Computed values

Within DFT-PBE, an isolated sheet of Ta3SeS5 (remark: doubtful: it includes the strain energy of another functional's geometry) is found to have an energy of mixing from TaS2 and TaSe2 as such sheets of -0.238 meV/atom. An isolated sheet of Ta3Se4S2 was studied in DFT-PBE (remark: doubtful: it includes the strain energy of another functional's geometry), where its energy of mixing from TaS2 and TaSe2 as such sheets equals -1.713 meV/atom.